crystal, space group, system, method, remark, result
"EtI adsorbed on Si0.5Ge0.5(100)-(2×1), with one H on each dimer atom", -, "coverage 0.82 per nm², intact", r2SCAN+rVV10, one random arrangement of the alloy, deformation energy of the surface 0.01 eV; deformation energy of the adsorbate 0.00 eV; interaction energy between the deformed adsorbate and the deformed surface -0.34 eV; dispersion component of the adsorption energy from the nonlocal correlation functional -0.24 eV
GaP, "F-43m, no. 216", "(110) APB with an in-plane rigid-body translation, after sliding sideways from the ideal structure", LDA on r2SCAN geometries, not checked against measurements, fault energy per unit area 824 mJ/m²